Relaxed structures from a DFT study of Au on Zn's site in MgZn7Se8 (F-43m)

They can include metastable forms and reference structures, such as a clean host or a free molecule. Learned potentials proposed many of the starting structures, and made any amorphous part.

A periodic cell (AuMg4Se32Zn27, charge +1, atomic moments summing to 1.5 μB), relaxed in r2SCAN with forces of up to 0.13 eV/Å left:
64
Lattice="0 11.4043 0 -11.4043 0 0 0 0 11.4043" pbc="T T T"
Zn -8.563 2.838 0
Se -4.272 1.426 1.414
Se -7.159 4.247 1.44
Se -1.418 4.264 1.415
Se -9.979 7.132 1.413
Se -4.231 7.174 1.445
Se -7.143 9.985 1.412
Se -1.453 9.953 1.442
Se -9.944 1.462 1.459
Zn -8.552 0.015 2.844
Zn -5.732 2.837 2.829
Zn -11.392 2.852 2.848
Zn -8.571 5.671 2.828
Zn -2.814 5.729 2.811
Zn -5.678 8.593 2.811
Zn -0.007 8.562 2.832
Zn -2.845 11.398 2.835
Se -7.161 1.466 4.246
Se -9.939 4.243 4.245
Se -4.204 4.251 4.201
Se -7.152 7.2 4.199
Se -1.445 7.172 4.229
Se -4.232 9.958 4.232
Se -1.417 1.424 4.263
Se -9.982 9.991 4.26
Mg -5.693 0.007 5.695
Zn -8.591 2.814 5.706
Zn -2.827 2.832 5.725
Mg -11.397 5.711 5.692
Au -5.746 5.659 5.74
Zn -8.575 8.577 5.717
Zn -2.814 8.588 5.673
Zn -0.008 11.397 5.723
Se -9.994 1.406 7.139
Se -1.42 9.983 7.14
Se -4.245 1.469 7.16
Se -7.215 4.187 7.219
Se -1.442 4.245 7.153
Se -9.934 7.158 7.156
Se -4.203 7.197 7.15
Se -7.158 9.956 7.15
Zn -11.391 8.548 8.548
Zn -2.857 0.009 8.55
Zn -5.704 2.812 8.594
Zn -0.009 2.835 8.559
Zn -8.592 5.696 8.589
Zn -2.832 5.667 8.564
Zn -5.738 8.562 8.561
Zn -8.563 11.389 8.558
Se -1.465 1.456 9.941
Se -4.245 4.242 9.939
Se -7.163 7.155 9.938
Se -9.947 9.94 9.942
Se -7.143 1.405 9.99
Se -9.997 4.26 9.99
Se -1.419 7.133 9.971
Se -4.276 9.982 9.969
Mg -11.397 0.008 11.396
Zn -2.851 2.846 11.39
Mg -5.694 5.711 11.398
Zn -0.006 5.679 11.399
Zn -8.557 8.55 11.387
Zn -2.845 8.562 11.398
Zn -5.725 11.397 11.401

A periodic cell (AuMg4Se32Zn27, charge +3), relaxed in r2SCAN:
64
Lattice="0 11.4043 0 -11.4043 0 0 0 0 11.4043" pbc="T T T"
Zn -8.569 2.839 0.01
Zn -0.012 5.678 0.002
Zn -2.852 8.557 0.002
Zn -5.731 11.4 0.004
Se -4.277 1.43 1.426
Se -7.161 4.25 1.45
Se -1.428 4.267 1.42
Se -9.982 7.135 1.422
Se -4.24 7.172 1.446
Se -7.143 9.982 1.419
Se -1.457 9.955 1.45
Se -9.948 1.461 1.47
Zn -5.739 2.841 2.846
Zn -8.576 5.67 2.841
Zn -2.827 5.735 2.817
Zn -5.679 8.582 2.818
Zn -0.01 8.558 2.845
Zn -2.854 11.4 2.847
Zn -8.558 0.004 2.854
Zn -0.002 2.849 2.855
Se -7.167 1.468 4.247
Se -9.945 4.243 4.247
Se -4.229 4.281 4.223
Se -7.133 7.178 4.22
Se -1.457 7.173 4.231
Se -4.241 9.953 4.233
Se -1.432 1.431 4.27
Se -9.979 9.98 4.269
Zn -8.592 2.819 5.703
Zn -2.852 2.837 5.736
Au -5.733 5.679 5.723
Mg -0.011 5.71 5.692
Zn -8.574 8.556 5.732
Zn -2.834 8.578 5.67
Mg -5.701 11.403 5.692
Zn -0.012 11.398 5.723
Se -9.996 1.414 7.138
Se -4.232 7.175 7.128
Se -1.43 9.98 7.132
Se -4.256 1.466 7.162
Se -7.182 4.23 7.178
Se -1.458 4.25 7.156
Se -9.946 7.154 7.159
Se -7.161 9.951 7.153
Zn -2.862 0.002 8.553
Zn -5.712 2.817 8.587
Zn -0.014 2.839 8.562
Zn -8.595 5.7 8.587
Zn -2.853 5.667 8.569
Zn -0.004 8.546 8.551
Zn -5.74 8.557 8.564
Zn -8.571 11.392 8.561
Se -1.476 1.462 9.94
Se -4.256 4.241 9.939
Se -7.169 7.157 9.937
Se -9.95 9.934 9.94
Se -7.147 1.411 9.99
Se -9.997 4.263 9.991
Se -1.431 7.133 9.972
Se -4.277 9.979 9.973
Mg -0.003 0.004 11.398
Zn -2.863 2.846 11.399
Mg -5.702 5.712 11.403
Zn -8.563 8.549 11.397

A periodic cell (AuMg4Se32Zn27, charge +3, atomic moments summing to 1.5 μB), relaxed in r2SCAN with forces of up to 0.12 eV/Å left:
64
Lattice="0 11.4043 0 -11.4043 0 0 0 0 11.4043" pbc="T T T"
Zn -8.563 2.839 0.021
Zn -0.014 5.673 0.001
Zn -5.732 11.389 0.001
Se -4.272 1.43 1.411
Se -1.435 4.266 1.426
Se -9.977 7.133 1.411
Se -7.134 9.965 1.43
Se -1.45 9.957 1.438
Se -9.94 1.462 1.469
Se -7.15 4.256 1.454
Se -4.227 7.176 1.456
Zn -5.74 2.823 2.826
Zn -0.003 2.841 2.845
Zn -8.589 5.663 2.824
Zn -2.828 5.731 2.829
Zn -5.669 8.568 2.837
Zn -0.007 8.565 2.82
Zn -8.559 11.402 2.847
Zn -2.843 11.398 2.822
Se -7.16 1.457 4.236
Se -9.95 4.242 4.235
Se -4.213 4.221 4.246
Se -1.442 7.178 4.229
Se -4.226 9.962 4.23
Se -1.419 1.418 4.261
Se -7.186 7.174 4.257
Se -9.985 9.985 4.262
Mg -5.693 0.003 5.688
Zn -8.612 2.794 5.66
Zn -2.817 2.809 5.742
Au -5.671 5.717 5.74
Mg 0.001 5.71 5.688
Zn -8.601 8.586 5.743
Zn -2.803 8.599 5.659
Zn -0.019 11.385 5.71
Se -9.991 1.411 7.134
Se -7.197 4.223 7.127
Se -7.158 9.959 7.149
Se -1.419 9.986 7.146
Se -4.246 1.465 7.16
Se -1.441 4.244 7.153
Se -9.943 7.159 7.162
Se -4.183 7.214 7.162
Zn -2.863 0.013 8.553
Zn -5.694 2.82 8.574
Zn -0.02 2.832 8.559
Zn -8.593 5.713 8.582
Zn -2.817 5.667 8.567
Zn -11.395 8.543 8.555
Zn -5.738 8.581 8.562
Zn -8.569 11.381 8.557
Se -1.468 1.46 9.944
Se -4.247 4.254 9.923
Se -7.149 7.158 9.925
Se -9.941 9.935 9.943
Se -7.146 1.425 9.977
Se -9.981 4.256 9.982
Se -1.414 7.137 9.981
Se -4.269 9.989 9.976
Mg -11.394 0.01 11.393
Zn -2.865 2.854 11.38
Mg -5.69 5.712 11.397
Zn -8.55 8.538 11.384
Zn -2.843 8.563 11.396

A periodic cell (AuMg4Se32Zn27, charge -1), relaxed in r2SCAN:
64
Lattice="0 11.4043 0 -11.4043 0 0 0 0 11.4043" pbc="T T T"
Zn -8.551 2.854 0.003
Zn -2.867 8.54 -0.001
Se -4.276 1.397 1.396
Se -1.422 4.255 1.403
Se -10.008 7.128 1.396
Se -1.462 9.944 1.442
Se -7.149 9.982 1.405
Se -9.946 1.461 1.456
Se -7.159 4.247 1.454
Se -4.246 7.159 1.463
Zn -5.671 2.845 2.833
Zn -8.56 5.735 2.835
Zn -2.852 5.671 2.842
Zn -0.022 8.539 2.845
Zn -5.734 8.551 2.847
Zn -2.867 11.384 2.845
Zn -8.557 0 2.855
Zn -0.004 2.849 2.856
Se -7.161 1.469 4.231
Se -9.938 4.244 4.231
Se -4.205 4.207 4.197
Se -7.195 7.195 4.203
Se -1.472 7.159 4.24
Se -4.247 9.934 4.24
Se -1.419 1.402 4.259
Se -10.002 9.985 4.259
Mg -5.7 0.007 5.693
Zn -8.578 2.828 5.72
Zn -2.846 2.849 5.67
Au -5.767 5.624 5.73
Mg -11.399 5.706 5.693
Zn -2.86 8.547 5.73
Zn -8.555 8.556 5.67
Zn -0.02 11.383 5.696
Se -10.011 1.396 7.125
Se -1.464 4.251 7.148
Se -7.154 9.941 7.148
Se -1.422 9.987 7.135
Se -4.245 1.472 7.153
Se -7.236 4.172 7.224
Se -9.936 7.162 7.154
Se -4.22 7.185 7.175
Zn -2.873 0.001 8.54
Zn -0.022 2.849 8.534
Zn -2.857 5.733 8.54
Zn -5.672 8.549 8.538
Zn -0.005 8.535 8.54
Zn -8.558 11.384 8.533
Zn -5.732 2.831 8.568
Zn -8.577 5.675 8.568
Se -1.466 1.452 9.934
Se -4.244 4.247 9.927
Se -7.16 7.162 9.927
Se -9.954 9.939 9.933
Se -7.146 1.397 9.989
Se -10.008 4.259 9.989
Se -1.418 7.132 9.987
Se -4.274 9.989 9.986
Mg -11.402 0.004 11.396
Zn -2.872 2.843 11.386
Mg -5.7 5.706 11.395
Zn -0.021 5.684 11.397
Zn -8.563 8.535 11.387
Zn -5.722 11.384 11.398

A periodic cell (AuMg4Se32Zn27, atomic moments summing to 0.7 μB), relaxed in r2SCAN with forces of up to 0.15 eV/Å left:
64
Lattice="0 11.4043 0 -11.4043 0 0 0 0 11.4043" pbc="T T T"
Zn -8.552 2.85 0.017
Zn -2.852 8.553 0
Se -4.276 1.424 1.414
Se -1.414 4.262 1.41
Se -9.984 7.13 1.409
Se -1.456 9.949 1.444
Se -7.142 9.99 1.408
Se -9.942 1.462 1.464
Se -7.153 4.251 1.467
Se -4.236 7.17 1.457
Zn -2.822 5.704 2.826
Zn -5.705 8.581 2.827
Zn -0.001 8.561 2.837
Zn -2.845 11.402 2.839
Zn -8.55 0.01 2.855
Zn -11.393 2.853 2.856
Zn -5.685 2.863 2.862
Zn -8.55 5.719 2.855
Se -7.156 1.473 4.242
Se -9.932 4.248 4.241
Se -4.154 4.229 4.239
Se -7.182 7.245 4.229
Se -1.445 7.168 4.228
Se -4.238 9.957 4.229
Se -1.398 1.402 4.257
Se -10.003 10.008 4.256
Mg -5.696 0.008 5.696
Zn -8.588 2.817 5.716
Zn -2.81 2.813 5.691
Mg -11.396 5.708 5.695
Au -5.755 5.654 5.723
Zn -8.592 8.59 5.684
Zn -2.816 8.587 5.673
Zn -0.011 11.393 5.709
Se -10.002 1.401 7.141
Se -1.45 4.241 7.147
Se -4.207 7.184 7.124
Se -7.163 9.949 7.145
Se -1.42 9.984 7.142
Se -4.241 1.47 7.155
Se -7.221 4.18 7.227
Se -9.934 7.163 7.153
Zn -2.862 0.011 8.543
Zn -2.845 5.687 8.539
Zn -11.392 8.542 8.543
Zn -5.716 8.55 8.532
Zn -5.719 2.814 8.579
Zn -0.014 2.844 8.552
Zn -8.592 5.682 8.575
Zn -8.557 11.387 8.551
Se -1.465 1.455 9.942
Se -4.248 4.245 9.931
Se -7.16 7.154 9.929
Se -9.948 9.939 9.942
Se -7.145 1.403 9.997
Se -10 4.258 9.998
Se -1.425 7.132 9.97
Se -4.275 9.975 9.966
Mg -11.397 0.007 11.401
Zn -2.859 2.852 11.39
Mg -5.697 5.708 11.403
Zn -0.012 5.687 11.401
Zn -8.551 8.544 11.388
Zn -5.717 11.393 11.402

A periodic cell (AuMg4Se32Zn27, charge +2, atomic moments summing to 0.7 μB), relaxed in r2SCAN:
64
Lattice="0 11.4043 0 -11.4043 0 0 0 0 11.4043" pbc="T T T"
Zn -8.566 2.837 0.005
Se -4.274 1.432 1.415
Se -7.156 4.249 1.448
Se -1.424 4.266 1.415
Se -9.972 7.13 1.415
Se -4.229 7.175 1.448
Se -7.139 9.979 1.414
Se -1.451 9.953 1.438
Se -9.941 1.463 1.467
Zn -8.554 0.006 2.846
Zn -11.398 2.848 2.847
Zn -5.736 2.836 2.835
Zn -8.568 5.669 2.835
Zn -2.819 5.729 2.816
Zn -5.675 8.585 2.816
Zn -0.002 8.564 2.827
Zn -2.841 11.401 2.827
Se -7.16 1.467 4.245
Se -9.937 4.244 4.245
Se -4.204 4.258 4.223
Se -7.146 7.199 4.224
Se -1.443 7.176 4.224
Se -4.228 9.96 4.225
Se -1.417 1.422 4.266
Se -9.981 9.988 4.266
Mg -5.691 0.002 5.692
Zn -8.594 2.811 5.699
Zn -2.829 2.824 5.731
Mg -11.402 5.713 5.691
Au -5.728 5.675 5.745
Zn -8.581 8.575 5.731
Zn -2.815 8.588 5.661
Zn -0.01 11.394 5.723
Se -9.994 1.409 7.139
Se -4.206 7.197 7.136
Se -1.424 9.98 7.14
Se -4.246 1.469 7.161
Se -7.198 4.206 7.199
Se -1.445 4.246 7.155
Se -9.935 7.157 7.161
Se -7.157 9.957 7.154
Zn -2.858 0.008 8.546
Zn -11.395 8.547 8.546
Zn -5.705 2.813 8.586
Zn -0.013 2.832 8.56
Zn -8.591 5.699 8.586
Zn -2.838 5.667 8.557
Zn -5.737 8.563 8.556
Zn -8.57 11.389 8.56
Se -1.469 1.456 9.941
Se -4.247 4.248 9.932
Se -7.155 7.156 9.931
Se -9.947 9.935 9.941
Se -7.142 1.41 9.989
Se -9.994 4.261 9.99
Se -1.421 7.134 9.97
Se -4.271 9.982 9.969
Mg -11.396 0.007 11.394
Zn -2.859 2.848 11.383
Mg -5.692 5.712 11.399
Zn -0.009 5.673 11.399
Zn -8.555 8.543 11.382
Zn -2.847 8.558 11.398
Zn -5.731 11.394 11.399

A periodic cell (AuMg4Se32Zn27, charge +2, atomic moments summing to 2.2 μB), relaxed in r2SCAN with forces of up to 0.14 eV/Å left:
64
Lattice="0 11.4043 0 -11.4043 0 0 0 0 11.4043" pbc="T T T"
Zn -8.561 2.842 0.019
Zn -0.011 5.68 0
Zn -5.723 11.393 0.001
Se -4.272 1.425 1.408
Se -7.151 4.253 1.448
Se -1.434 4.268 1.425
Se -9.978 7.131 1.408
Se -7.136 9.969 1.425
Se -1.448 9.956 1.444
Se -9.943 1.46 1.463
Se -4.229 7.175 1.451
Zn -8.557 0.002 2.843
Zn -11.402 2.846 2.843
Zn -5.736 2.821 2.821
Zn -8.582 5.667 2.821
Zn -2.83 5.731 2.828
Zn -5.672 8.574 2.829
Zn -0.004 8.56 2.824
Zn -2.844 11.399 2.824
Se -7.162 1.454 4.234
Se -9.95 4.242 4.234
Se -4.225 4.213 4.237
Se -7.191 7.179 4.237
Se -1.446 7.175 4.231
Se -4.229 9.958 4.232
Se -1.421 1.422 4.261
Se -9.982 9.983 4.261
Mg -5.695 0.003 5.689
Zn -8.607 2.797 5.662
Zn -2.821 2.814 5.742
Mg -11.401 5.709 5.688
Au -5.682 5.722 5.744
Zn -8.591 8.583 5.742
Zn -2.809 8.595 5.668
Zn -0.018 11.385 5.708
Se -9.993 1.411 7.131
Se -7.196 4.208 7.136
Se -7.16 9.96 7.15
Se -1.419 9.985 7.144
Se -4.247 1.46 7.159
Se -1.443 4.244 7.15
Se -9.945 7.156 7.159
Se -4.189 7.215 7.178
Zn -2.861 0.011 8.556
Zn -5.693 2.816 8.58
Zn -0.021 2.835 8.558
Zn -8.588 5.711 8.58
Zn -2.813 5.67 8.573
Zn -11.393 8.543 8.556
Zn -5.735 8.591 8.572
Zn -8.568 11.383 8.558
Se -1.467 1.459 9.944
Se -4.248 4.251 9.927
Se -7.153 7.156 9.927
Se -9.945 9.937 9.944
Se -7.148 1.421 9.979
Se -9.982 4.255 9.979
Se -1.415 7.135 9.981
Se -4.268 9.988 9.981
Mg -11.394 0.009 11.394
Zn -2.861 2.854 11.385
Mg -5.692 5.712 11.396
Zn -8.55 8.543 11.385
Zn -2.836 8.567 11.399

A periodic cell (AuMg4Se32Zn27, charge +1, atomic moments summing to 1.5 μB), relaxed in r2SCAN with forces of up to 0.14 eV/Å left:
64
Lattice="0 11.4043 0 -11.4043 0 0 0 0 11.4043" pbc="T T T"
Mg -0.015 0.015 0.004
Se -1.457 4.348 1.349
Se -4.271 1.428 1.428
Se -9.85 1.464 1.413
Se -7.133 4.263 1.44
Se -9.967 7.14 1.414
Se -4.239 7.186 1.446
Se -7.124 9.977 1.415
Se -1.449 9.958 1.467
Zn -5.695 2.867 2.839
Zn -8.508 5.737 2.814
Zn -11.396 8.554 2.842
Au -0.076 2.8 2.903
Zn -2.875 5.728 2.867
Zn -5.716 8.543 2.872
Zn -8.527 11.388 2.883
Zn -2.893 11.359 2.852
Se -7.136 1.464 4.236
Se -9.85 4.288 4.241
Se -1.453 7.169 4.23
Se -4.269 4.277 4.274
Se -7.129 7.135 4.294
Se -4.258 9.915 4.257
Se -9.982 9.986 4.273
Se -1.531 1.332 4.373
Zn -8.527 2.814 5.717
Zn -2.893 2.851 5.749
Zn -5.692 5.701 5.704
Mg -0.016 5.699 5.688
Zn -2.851 8.535 5.712
Zn -8.568 8.561 5.712
Mg -5.695 11.397 5.71
Zn -0.004 11.365 5.743
Se -9.983 1.431 7.121
Se -7.125 4.285 7.127
Se -4.279 7.128 7.133
Se -1.439 9.96 7.146
Se -4.258 1.445 7.191
Se -1.45 4.237 7.15
Se -9.956 7.163 7.15
Se -7.169 9.949 7.157
Zn -8.563 5.718 8.542
Zn -2.839 5.699 8.532
Zn -5.712 8.559 8.546
Zn -8.568 11.394 8.545
Zn -5.719 2.829 8.559
Zn -11.397 2.862 8.552
Zn -0.01 8.549 8.557
Zn -2.848 11.398 8.57
Se -1.451 1.474 9.939
Se -4.243 4.252 9.921
Se -7.167 7.172 9.93
Se -9.956 9.956 9.943
Se -7.129 1.408 9.97
Se -9.968 4.288 9.968
Se -1.439 7.138 9.968
Se -4.278 9.977 9.975
Zn -5.691 -0.001 11.403
Zn -2.88 2.83 11.377
Zn -8.506 2.889 11.368
Zn -11.383 5.741 11.366
Mg -5.692 5.724 11.382
Zn -8.561 8.562 11.383
Zn -2.836 8.58 11.403

A periodic cell (AuMg4Se32Zn27, charge +3), relaxed in r2SCAN:
64
Lattice="0 11.4043 0 -11.4043 0 0 0 0 11.4043" pbc="T T T"
Mg -0.027 0.01 0.007
Zn -2.829 8.562 0.02
Zn -5.695 11.381 0.004
Se -4.272 1.425 1.423
Se -9.84 1.478 1.412
Se -7.132 4.263 1.44
Se -1.443 4.327 1.368
Se -9.961 7.133 1.412
Se -7.124 9.966 1.421
Se -4.228 7.174 1.458
Se -1.446 9.955 1.482
Zn -5.693 2.869 2.831
Zn -8.497 5.741 2.813
Zn -11.384 8.54 2.841
Au -0.02 2.822 2.878
Zn -2.87 5.719 2.887
Zn -5.694 8.542 2.884
Zn -8.527 11.383 2.891
Zn -2.893 11.364 2.852
Se -7.14 1.475 4.227
Se -9.841 4.284 4.232
Se -1.449 7.171 4.228
Se -1.495 1.375 4.332
Se -4.271 4.277 4.276
Se -7.123 7.14 4.299
Se -4.243 9.921 4.261
Se -9.985 9.99 4.269
Zn -8.524 2.811 5.728
Zn -2.895 2.849 5.745
Zn -5.693 5.7 5.717
Mg -0.027 5.691 5.694
Zn -2.846 8.533 5.721
Zn -8.574 8.562 5.72
Mg -5.697 11.399 5.706
Zn -0.011 11.371 5.738
Se -9.982 1.432 7.12
Se -7.118 4.282 7.137
Se -4.268 7.123 7.14
Se -1.43 9.96 7.145
Se -4.246 1.441 7.187
Se -1.45 4.222 7.154
Se -9.949 7.16 7.153
Se -7.165 9.946 7.159
Zn -8.55 5.725 8.549
Zn -2.834 5.685 8.543
Zn -8.571 11.383 8.546
Zn -5.695 2.818 8.565
Zn -11.386 2.861 8.563
Zn -0.015 8.54 8.562
Zn -5.708 8.552 8.552
Zn -2.849 11.381 8.57
Se -1.452 1.472 9.93
Se -4.231 4.247 9.932
Se -7.157 7.174 9.932
Se -9.952 9.951 9.945
Se -7.12 1.402 9.967
Se -9.956 4.291 9.966
Se -1.432 7.127 9.98
Se -4.267 9.963 9.986
Zn -2.873 2.813 11.38
Zn -8.493 2.892 11.36
Zn -11.375 5.722 11.378
Mg -5.687 5.721 11.388
Zn -8.558 8.55 11.381

A periodic cell (AuMg4Se32Zn27, charge +3, atomic moments summing to 1.5 μB), relaxed in r2SCAN:
64
Lattice="0 11.4043 0 -11.4043 0 0 0 0 11.4043" pbc="T T T"
Mg -0.022 0.022 0.01
Zn -2.84 8.567 0.007
Se -4.287 1.424 1.419
Se -9.826 1.459 1.423
Se -7.127 4.267 1.438
Se -1.467 4.305 1.41
Se -9.968 7.152 1.414
Se -7.127 9.971 1.412
Se -4.235 7.18 1.453
Se -1.45 9.959 1.467
Zn -5.705 2.856 2.844
Zn -8.491 5.758 2.799
Zn -0.005 8.554 2.848
Zn -2.916 11.347 2.827
Au -11.394 2.811 2.92
Zn -2.894 5.732 2.89
Zn -5.722 8.537 2.861
Zn -8.518 11.378 2.891
Se -7.132 1.462 4.24
Se -9.811 4.304 4.235
Se -1.455 7.17 4.228
Se -1.539 1.376 4.307
Se -4.284 4.28 4.28
Se -7.129 7.145 4.301
Se -4.252 9.912 4.251
Se -9.987 9.991 4.266
Zn -8.515 2.815 5.719
Zn -2.908 2.859 5.749
Zn -5.704 5.704 5.719
Mg -0.021 5.696 5.678
Zn -2.855 8.525 5.71
Zn -8.577 8.573 5.715
Mg -5.689 11.395 5.712
Zn -0.007 11.379 5.721
Se -9.986 1.439 7.109
Se -1.448 4.234 7.143
Se -7.126 4.291 7.138
Se -4.273 7.128 7.137
Se -9.955 7.168 7.144
Se -1.437 9.974 7.133
Se -4.249 1.449 7.194
Se -7.169 9.951 7.158
Zn -0.003 2.85 8.549
Zn -8.567 5.727 8.543
Zn -2.839 5.688 8.535
Zn -5.715 8.562 8.543
Zn -8.576 11.394 8.532
Zn -5.72 2.835 8.565
Zn -0.009 8.541 8.564
Zn -2.854 11.394 8.579
Se -1.453 1.477 9.94
Se -4.235 4.249 9.928
Se -7.171 7.183 9.923
Se -9.955 9.966 9.939
Se -7.134 1.406 9.969
Se -9.969 4.288 9.963
Se -1.428 7.124 9.982
Se -4.274 9.97 9.978
Zn -2.89 2.815 11.378
Zn -8.502 2.892 11.364
Zn -11.374 5.713 11.393
Mg -5.689 5.732 11.37
Zn -8.566 8.561 11.374
Zn -5.707 11.383 11.396

A periodic cell (AuMg4Se32Zn27, charge -1), relaxed in r2SCAN with forces of up to 0.11 eV/Å left:
64
Lattice="0 11.4043 0 -11.4043 0 0 0 0 11.4043" pbc="T T T"
Mg -11.382 0.028 0.015
Zn -5.683 0.002 -0.001
Zn -8.528 2.828 0.003
Zn -8.567 8.561 -0.001
Se -1.496 4.366 1.329
Se -9.858 1.416 1.404
Se -4.251 1.425 1.41
Se -7.135 4.253 1.446
Se -9.963 7.114 1.415
Se -4.242 7.183 1.435
Se -7.104 9.966 1.408
Se -1.448 9.953 1.458
Zn -8.531 0.008 2.821
Zn -5.686 2.844 2.835
Zn -2.852 5.709 2.821
Zn -5.709 8.533 2.836
Zn -11.38 8.552 2.837
Au -0.145 2.802 2.887
Zn -8.53 5.694 2.873
Zn -2.871 11.375 2.872
Se -7.139 1.46 4.239
Se -1.443 7.16 4.223
Se -4.263 9.904 4.245
Se -9.864 4.291 4.277
Se -4.257 4.271 4.267
Se -7.101 7.134 4.28
Se -9.96 9.986 4.266
Se -1.527 1.301 4.387
Zn -2.864 2.819 5.718
Zn -8.534 2.881 5.688
Mg -11.378 5.684 5.67
Zn -5.681 5.689 5.689
Zn -8.55 8.546 5.689
Zn -2.833 8.534 5.69
Mg -5.694 11.399 5.697
Zn -0.005 11.373 5.723
Se -9.958 1.425 7.108
Se -1.446 4.235 7.144
Se -7.098 4.281 7.131
Se -4.265 7.126 7.119
Se -1.421 9.944 7.144
Se -4.25 1.437 7.185
Se -9.937 7.16 7.15
Se -7.164 9.944 7.155
Zn -11.383 2.845 8.538
Zn -5.709 2.828 8.543
Zn -8.554 5.691 8.537
Zn -2.834 5.691 8.531
Zn -11.387 8.536 8.547
Zn -5.7 8.549 8.54
Zn -8.561 0 8.553
Zn -2.825 11.395 8.558
Se -1.449 1.47 9.938
Se -4.259 4.25 9.902
Se -1.427 7.142 9.946
Se -7.17 7.169 9.931
Se -9.953 9.945 9.935
Se -7.107 1.411 9.963
Se -9.961 4.273 9.975
Se -4.266 9.975 9.965
Zn -2.856 2.887 11.379
Mg -5.693 5.712 11.385
Zn -0.014 5.709 11.378
Zn -2.827 8.563 11.393

A periodic cell (AuMg4Se32Zn27, atomic moments summing to 0.7 μB), relaxed in r2SCAN with forces of up to 0.12 eV/Å left:
64
Lattice="0 11.4043 0 -11.4043 0 0 0 0 11.4043" pbc="T T T"
Mg -11.402 0.045 0.033
Zn -5.691 0.002 0.002
Zn -2.834 8.579 -0.001
Se -1.501 4.373 1.344
Se -4.266 1.429 1.422
Se -7.122 4.264 1.437
Se -9.976 7.132 1.415
Se -4.257 7.205 1.44
Se -7.117 9.968 1.41
Se -9.816 1.451 1.456
Se -1.448 9.963 1.468
Zn -5.687 2.861 2.843
Zn -8.513 5.724 2.817
Zn -2.89 5.73 2.828
Zn -11.396 8.557 2.849
Au -0.075 2.825 2.874
Zn -5.724 8.546 2.861
Zn -8.508 11.376 2.875
Zn -2.889 11.372 2.865
Se -7.12 1.452 4.243
Se -9.823 4.251 4.243
Se -1.455 7.157 4.222
Se -4.267 4.282 4.274
Se -7.131 7.132 4.291
Se -4.257 9.907 4.258
Se -9.978 9.985 4.278
Se -1.522 1.327 4.375
Zn -8.512 2.817 5.718
Zn -2.889 2.836 5.732
Zn -5.693 5.698 5.699
Mg -0.004 5.672 5.657
Zn -2.838 8.53 5.707
Zn -8.572 8.556 5.706
Mg -5.686 11.393 5.714
Zn -0.021 11.373 5.729
Se -9.981 1.425 7.119
Se -1.449 4.233 7.143
Se -7.124 4.288 7.132
Se -4.278 7.129 7.127
Se -9.962 7.15 7.142
Se -4.256 1.445 7.199
Se -7.173 9.947 7.159
Se -1.434 9.957 7.152
Zn -8.575 5.705 8.547
Zn -2.835 5.702 8.529
Zn -5.71 8.558 8.548
Zn -8.571 11.402 8.548
Zn -2.836 0 8.579
Zn -5.725 2.84 8.559
Zn -11.398 2.854 8.551
Zn -0.002 8.548 8.557
Se -4.257 4.26 9.904
Se -7.179 7.173 9.929
Se -7.13 1.412 9.973
Se -1.454 1.483 9.957
Se -9.979 4.285 9.979
Se -1.436 7.149 9.956
Se -9.962 9.965 9.952
Se -4.276 9.98 9.975
Zn -8.514 2.879 11.385
Zn -2.884 2.88 11.387
Mg -5.687 5.731 11.376
Zn -0.018 5.728 11.38
Zn -8.571 8.561 11.394

A periodic cell (AuMg4Se32Zn27, charge +2, atomic moments summing to 0.7 μB), relaxed in r2SCAN:
64
Lattice="0 11.4043 0 -11.4043 0 0 0 0 11.4043" pbc="T T T"
Mg -0.022 0.019 0.011
Zn -2.839 8.574 0.002
Se -4.274 1.427 1.428
Se -9.841 1.469 1.429
Se -7.132 4.266 1.437
Se -1.453 4.339 1.373
Se -9.966 7.141 1.409
Se -7.123 9.973 1.416
Se -4.238 7.187 1.452
Se -1.449 9.957 1.474
Zn -5.702 2.868 2.835
Zn -8.505 5.744 2.802
Zn -11.396 8.547 2.84
Zn -2.898 11.36 2.848
Au -0.039 2.816 2.907
Zn -2.883 5.729 2.874
Zn -5.714 8.544 2.873
Zn -8.525 11.38 2.886
Se -7.137 1.466 4.234
Se -9.837 4.291 4.232
Se -1.454 7.17 4.228
Se -1.512 1.354 4.35
Se -4.272 4.278 4.276
Se -7.131 7.136 4.297
Se -4.253 9.918 4.257
Se -9.982 9.985 4.271
Zn -8.527 2.812 5.715
Zn -2.896 2.852 5.741
Zn -5.699 5.701 5.705
Mg -0.024 5.693 5.682
Zn -2.854 8.536 5.711
Zn -8.573 8.561 5.713
Mg -5.695 11.398 5.708
Zn -0.005 11.368 5.733
Se -9.984 1.436 7.118
Se -1.449 4.23 7.149
Se -7.126 4.287 7.132
Se -4.278 7.127 7.134
Se -1.436 9.966 7.142
Se -4.253 1.449 7.19
Se -9.955 7.163 7.15
Se -7.17 9.949 7.159
Zn -8.567 5.72 8.545
Zn -2.841 5.693 8.529
Zn -5.716 8.556 8.546
Zn -8.575 11.393 8.54
Zn -5.715 2.824 8.561
Zn -11.397 2.862 8.555
Zn -0.019 8.55 8.553
Zn -2.853 11.395 8.568
Se -1.452 1.475 9.938
Se -4.235 4.247 9.926
Se -7.168 7.173 9.929
Se -9.958 9.96 9.943
Se -7.133 1.409 9.97
Se -9.968 4.289 9.971
Se -1.435 7.135 9.97
Se -4.277 9.974 9.978
Zn -2.877 2.821 11.383
Zn -8.51 2.89 11.37
Zn -11.388 5.731 11.374
Mg -5.689 5.726 11.38
Zn -8.563 8.563 11.378
Zn -5.701 11.395 11.399
